{"formula": "clean TiN (100) facet", "case": "reaction acetone → C3H6O* (in which its C bonds to the surface's N), supercell area of 1.16 nm²", "xc": "r2SCAN+rVV10", "C–N separation at the saddle point for the bond that forms [angstrom]": 2.02, "TS imaginary frequency (lower bound) [cm-1]": 281}